{"compound": "F-for-O substitution in amorphous In-Zn oxide with 1 In to every 1 Zn", "system": "at an O site originally bonded to Zn at 1.95 Å, In at 2.07 Å, Zn at 2.08 Å, In at 2.14 Å, Fermi level at the conduction band minimum, against ½F2 and ½O2", "method": "HSE06", "remark": "a learned potential made the glass; not checked against measurements; one site in one model", "formation energy of the defect in the +1 charge state [eV]": -1.15}
{"compound": "O_i in a melt-quenched a-InGaZnO4 model, dT/dt = -270 K/ps during the quench", "system": "at a site where it rests at charge 0 as a peroxide ion, with O bonded to In at 2.17 Å, In at 2.23 Å, In at 2.24 Å, and O bonded to Ga at 1.90 Å, In at 2.25 Å, Fermi level at the conduction band minimum, against ½O2", "method": "HSE06", "remark": "a learned potential made the glass; not checked against measurements, and a related check on crystals missed; a single hole may be bound too weakly; one site in one model; a lower form of another sort isn't counted", "formation energy of the defect in the -1 charge state [eV]": 0.34}
{"compound": "CH2CHCH adsorbed on Si-terminated CoSi2(111) precovered with 16.1 Si per nm²", "system": "1.12 nm² cell", "method": "rev-vdW-DF2", "remark": "this method missed its lab check on clean surfaces", "ΔE_form (ref. CH4(g) and H2(g)) [eV]": 2.59, "ΔΔE_ads vs. clean surface (positive = weaker binding) [eV]": -0.16}
{"compound": "CH3NHC adsorbed on the W (110) facet", "method": "rev-vdW-DF2", "remark": "this method missed its lab check", "energy of formation from CH4(g), NH3(g) and H2(g) [eV]": 0.89}